DFT results

K3SrGaSn3 (space group Cc, no. 9) was studied in r2SCAN, where its E_form equals -0.38 eV per atom. Within r2SCAN+U, K2CoTiO4 (space group I-4, no. 82) is found to have an E_form of -2.28 eV per atom. Within r2SCAN+rVV10, NaRhAs (space group P4/nmm, no. 129) is found to have an E_form of -0.57 eV per atom. Within r2SCAN, CsKMn2P2 (space group P4/nmm, no. 129) is found to have an E_form of -0.68 eV per atom. Within r2SCAN+rVV10, Y4BiO4Cl (space group Cmmm, no. 65) is found to have an E_form of -3.24 eV per atom. CsTi2F9 (space group P4/mmm, no. 123) was studied in r2SCAN, where its E_form equals -3.53 eV per atom. RaBiCuS3 (space group Cmcm, no. 63) was studied in r2SCAN, where its E_form equals -1.05 eV per atom. Within r2SCAN, Ca2FeMoO6 (space group P2_1/c, no. 14) is found to have an E_form of -2.58 eV per atom.